Simulation summary

formula & symmetry & case & method & result \\
\hline
α-Ga₂O₃ & - & +2.4% axial strain in the [112̄0] direction & GFN1-xTB (tight binding) & energy relative to the unstrained cell 2.386 meV/atom; uniaxial stress, positive in tension 3.072 GPa \\
HfSSe & P2/m, no. 10 & -3% (100) biaxial strain & LDA & energy relative to the unstrained cell 21.77 meV/atom; mean in-plane stress, positive in tension -4.928 GPa \\
MnFe₄Co₂ & Fmm2, no. 42 & +0.8% (001) biaxial strain & MACE-MPA-0 (machine-learned potential) & energy relative to the unstrained cell 1.603 meV/atom; mean in-plane stress, positive in tension 2.743 GPa \\
rutile TiO₂ & - & -0.75% (001) biaxial strain & Buckingham (force field) & energy relative to the unstrained cell 1.646 meV/atom; mean in-plane stress, positive in tension -3.505 GPa \\